First-principles data

AgGaTe2 (I-42d), Fe substituting for Ag, 1 in 8
functional: r2SCAN+rVV10
substitution energy E_sub: 0.84 eV

orthorhombic As2BaCdSr (No. 36), (100) surface, t_film = 9.0 Å
functional: r2SCAN
surface energy: 0.85 J/m2

tetragonal copper(II) oxide (CuO) (No. 87), (100) surface, t_film = 3.4 Å
functional: PBEsol
vacuum work function: 5.01 eV
experimental value: CuO (C2/c): work function 5.34 eV (photoelectric threshold of semiconductor, surface possibly not fully clean)

tetragonal CoNi3 (No. 123), (110) surface, t_film = 3.5 Å
functional: PBEsol
surface energy: 2.66 J/m2

Nb5Si2P (Fmmm), As substituting for P, 1 in 4
functional: r2SCAN
N(E) within ~0.4 eV of EF: 0.489 states/eV per atom

orthorhombic ordered BaSn2.75Ge0.25 (No. 44)
functional: r2SCAN
cell volume per atom: 31.2 A^3/atom

cubic AlCrFeHf (No. 216), (110) surface, t_film = 6.5 Å
functional: LDA
maximum spin magnetic moment on a single atom: 2.996 Bohr magnetons

triclinic AgAl2CuS2Te2 (No. 1)
functional: PBEsol
remark: doubtful
⟨ε∞⟩: 8.384
static refractive index n(0) averaged over directions: 2.896

Fe2O3 (R-3c), Ge substituting for O, 1 in 24
functional: GAM
N(E) within ~0.4 eV of EF: 0.730 states/eV per atom
spin polarization P close to the Fermi level: -31.71 %
total magnetic moment per cell: 60.14 Bohr magnetons
maximum spin magnetic moment on a single atom: 3.699 Bohr magnetons

orthorhombic AgCuLa2 (No. 31), (100) surface, t_film = 9.4 Å
functional: BLYP
calculated energy band gap: 0.00 eV

AgAl3 (Pmmn)
functional: HSE06
calculated energy band gap: 0.00 eV

SrTeO4 (I41/a), neutral Te vacancy, 24-atom cell
functional: DSH
calculated maximum gap around the Fermi energy: 3.151 eV
calculated E_LUMO − E_HOMO: 3.151 eV
total magnetic moment per cell: 6 Bohr magnetons
maximum spin magnetic moment on a single atom: 1.467 Bohr magnetons

tetragonal AgCdY10 (No. 139)
functional: PBEsol
N(E) within ~0.4 eV of EF: 1.407 states/eV per atom
Voigt–Reuss–Hill shear modulus: 25.17 GPa
modulus of elasticity (Hill average): 63.97 GPa
largest normal-mode wavenumber at the simulation cell's Brillouin-zone center: 151.2 cm^-1
ΔH_mix relative to Y5Ag (P4/mmm) and Y5Cd (P4/mmm): 2.356 meV per atom
Poisson's ratio (Hill): 0.271

cubic PtSbYb (No. 216), neutral V_Pt defect, periodic cell with 24 atoms
functional: r2SCAN
N(E) within ~0.4 eV of EF: 5.490 states/eV per atom

trigonal GeTaTi (No. 157)
functional: HSE06
N(E) within ~0.4 eV of EF: 0.558 states/eV per atom

RhGaSb (F-43m)
functional: r2SCAN
length of lattice vector a: 6.126 Å